First-principles data

- CH3CH2CH3 on Rh(211): optB88-vdW//rev-vdW-DF2 (remark: the same calculation in rev-vdW-DF2 missed its lab check) adsorption energy (negative if bound) -0.55 eV, formation energy (against CH4(g) and H2(g)) 0.78 eV